Calculated properties

## monoclinic CsPdTe (space group C2/m, no. 12)
r2SCAN+rVV10 results
nearest-neighbour Pd–Te distance: 2.60 Å
nearest-neighbour Cs–Pd distance: 3.43 Å

## orthorhombic Na2YVF8 (space group Cmmm, no. 65)
r2SCAN+U results
nearest-neighbour V–F distance: 1.89 Å
nearest-neighbour Y–F distance: 2.12 Å
nearest-neighbour Na–F distance: 2.25 Å

## monoclinic C28H32CdO9 (space group C2, no. 5)
r2SCAN+rVV10 results
nearest-neighbour H–O distance: 0.98 Å
nearest-neighbour H–C distance: 1.08 Å
nearest-neighbour C–O distance: 1.26 Å
first-neighbor distance r(C–C): 1.37 Å
nearest-neighbour Cd–O distance: 2.25 Å

## monoclinic NaV2Se3S (space group Pm, no. 6)
r²SCAN results
nearest-neighbour V–S distance: 2.33 Å
nearest-neighbour V–Se distance: 2.50 Å
nearest-neighbour Na–Se distance: 2.91 Å